Simulation summary

compound, symmetry, functional, VRH shear modulus G [GPa], E_Hill [GPa], C11 [GPa], C12 [GPa], C13 [GPa], C33 [GPa]
MgGeP2, I-42d, r²SCAN, 35.73, 92.07, 113.8, 51.44, 59.17, 88.35